Computed values

HSE06 on r2SCAN geometries gives an O atom (bonded to 2 Ga and 1 Zn; 3.43 Å from the defect) at an O vacancy holding one H (charge +1; as H on metal; the missing O was bonded to 2 In and 1 Ga; nearest metals In at 2.0 Å, In at 2.2 Å, Ga at 2.9 Å, Ga at 3.1 Å and Zn at 3.2 Å) in amorphous InGaZnO4 of low density (5.53 g/cm³) (remark: such values missed their lab check; a learned potential made the glass) a nuclear quadrupole coupling constant C_Q of ¹⁷O of -5.36 MHz.
r2SCAN predicts that an O atom (bonded to 2 In, 1 Ga and 1 Zn; 2.64 Å from the defect) at an O vacancy holding one H (charge -1; as H on metal; the missing O was bonded to 2 In and 1 Zn; nearest metals In at 1.6 Å, In at 2.1 Å, In at 2.2 Å, Zn at 2.6 Å and Zn at 3.1 Å) in a-In–Ga–Zn–O with cation ratio In:Ga:Zn = 3:1:1 (remark: such values missed their lab check; a learned potential made the glass; it may ionize in a larger cell; metals trap two of the electrons, and in HSE06 such forms are almost never as stable as charge +1) has a nuclear quadrupole coupling constant C_Q of ¹⁷O of -0.71 MHz and a quadrupolar asymmetry parameter η_Q of 0.43.
LAK on r2SCAN geometries predicts that an O atom (bonded to 1 In, 1 Ga and 2 Zn; 3.30 Å from the defect) at interstitial H (charge -1; as a hydroxyl; nearest metals Ga at 2.4 Å, Ga at 2.5 Å, Zn at 2.6 Å, Zn at 2.7 Å and In at 2.8 Å) in a-In–Ga–Zn–O with cation ratio In:Ga:Zn = 1:3:2 (remark: such values missed their lab check; a learned potential made the glass; metals trap two of the electrons, and in HSE06 such forms are almost never as stable as charge +1) has a nuclear quadrupole coupling constant C_Q of ¹⁷O of -2.02 MHz.
r2SCAN predicts that an O atom (bonded to 3 In and 1 Zn; 3.77 Å from the defect) at an O vacancy holding two H (charge 0; as two H on metals; the missing O was bonded to 4 In; nearest metals In at 2.3 Å, In at 2.6 Å, In at 2.6 Å, In at 2.8 Å and Zn at 3.0 Å) in amorphous In-Zn mixed oxide with a molar In-to-Zn ratio of 1:2 (remark: such values missed their lab check; a learned potential made the glass) has a nuclear quadrupole coupling constant C_Q of ¹⁷O of 2.34 MHz and a quadrupolar asymmetry parameter η_Q of 0.45.
LAK on r2SCAN geometries gives an O atom (bonded to 1 In and 2 Ga; 3.93 Å from the defect) at an O vacancy holding one H (charge +1; as H on metal; the missing O was bonded to 3 In and 1 Zn; nearest metals In at 1.9 Å, In at 2.2 Å, In at 2.3 Å, Ga at 3.5 Å and Zn at 3.5 Å) in amorphous In-Ga-Zn oxide (In:Ga:Zn = 2:1:1) (remark: such values missed their lab check; a learned potential made the glass; includes a lasting rearrangement of the glass) a nuclear quadrupole coupling constant C_Q of ¹⁷O of 5.31 MHz.
r2SCAN gives an O atom (bonded to 3 In at 2.09 to 2.10 Å) in a-In–Ga–Zn–O with cation ratio In:Ga:Zn = 5:1:6 (quenched sample no. 3, free of defects) (remark: such values missed their lab check; a learned potential made the glass) a nuclear quadrupole coupling constant C_Q of ¹⁷O of 4.65 MHz and a quadrupolar asymmetry parameter η_Q of 0.51.
r2SCAN with semicore states predicts that an O atom (bonded to 3 In and 1 Ga at 1.90 to 2.30 Å) in a-In–Ga–Zn–O with cation ratio In:Ga:Zn = 2:3:1 (quenched sample no. 2, free of defects) (remark: such values missed their lab check; a learned potential made the glass) has a nuclear quadrupole coupling constant C_Q of ¹⁷O of -2.29 MHz.
r2SCAN with semicore states gives an O atom (bonded to 2 Ga and 1 Zn at 1.84 to 1.92 Å) in amorphous In-Ga-Zn oxide (In:Ga:Zn = 1:1:2) (defect-free, quenched sample 2) (remark: such values missed their lab check; a learned potential made the glass) a nuclear quadrupole coupling constant C_Q of ¹⁷O of 3.67 MHz.
r2SCAN predicts that an O atom (neighbours Zn at 1.93 Å (which has 4 O), In at 2.10 Å (5 O), In at 2.11 Å (4 O); 2.45 Å from the defect) at interstitial H (charge -1; as H on metal; nearest metals Zn at 1.7 Å, In at 2.0 Å, Zn at 2.7 Å, In at 2.8 Å and In at 3.2 Å) in amorphous In-Zn mixed oxide with a molar In-to-Zn ratio of 2:1 (remark: such values missed their lab check; a learned potential made the glass; usually not the lowest form at this charge) has a nuclear quadrupole coupling constant C_Q of ¹⁷O of 5.18 MHz and a quadrupolar asymmetry parameter η_Q of 0.49.
HSE06 on r2SCAN geometries gives an O atom (bonded to 3 In and 1 Zn at 1.90 to 2.58 Å) in amorphous In-Zn oxide (In:Zn = 1:1) (defect-free, quenched sample 3) (remark: such values missed their lab check; a learned potential made the glass; the sign means little, as η is near 1) a nuclear quadrupole coupling constant C_Q of ¹⁷O of 2.97 MHz.
HSE06 on r2SCAN geometries gives an O atom (bonded to 3 Ga; 3.52 Å from the defect) at interstitial H (charge -1; as a hydroxyl; nearest metals Ga at 2.3 Å, Ga at 2.5 Å, Ga at 2.6 Å, Ga at 2.9 Å and Ga at 3.2 Å) in amorphous form of Ga2O3 (remark: such values missed their lab check; a learned potential made the glass; metals trap two of the electrons, and in HSE06 such forms are almost never as stable as charge +1; includes a lasting rearrangement of the glass) a nuclear quadrupole coupling constant C_Q of ¹⁷O of 5.82 MHz.
r2SCAN gives an O atom (bonded to 1 In and 3 Zn at 2.01 to 2.18 Å) in amorphous In-Zn mixed oxide with a molar In-to-Zn ratio of 1:3 (quenched sample no. 4, free of defects) (remark: such values missed their lab check; a learned potential made the glass) a nuclear quadrupole coupling constant C_Q of ¹⁷O of -1.74 MHz and a quadrupolar asymmetry parameter η_Q of 0.23.
r2SCAN gives an O atom (bonded to 2 In and 2 Zn; 3.02 Å from the defect) at an O vacancy (charge +2; the missing O was bonded to 1 In, 1 Ga and 1 Zn; nearest metals Zn at 2.1 Å, Ga at 2.4 Å, In at 2.5 Å, In at 3.0 Å and Zn at 3.0 Å) in a-In–Ga–Zn–O with cation ratio In:Ga:Zn = 4:2:3 (remark: such values missed their lab check; a learned potential made the glass; the sign means little, as η is near 1) a nuclear quadrupole coupling constant C_Q of ¹⁷O of 2.42 MHz and a quadrupolar asymmetry parameter η_Q of 0.97.
LAK on r2SCAN geometries gives an O atom (bonded to 2 Ga and 1 Zn; 3.02 Å from the defect) at an O vacancy (charge +2; the missing O was bonded to 2 Ga and 2 Zn; nearest metals Ga at 2.2 Å, Ga at 2.4 Å, Zn at 2.5 Å, Zn at 2.7 Å and Ga at 3.0 Å) in amorphous Ga-Zn mixed oxide with a molar Ga-to-Zn ratio of 5:1 (remark: such values missed their lab check; a learned potential made the glass; includes a lasting rearrangement of the glass) a nuclear quadrupole coupling constant C_Q of ¹⁷O of 5.04 MHz.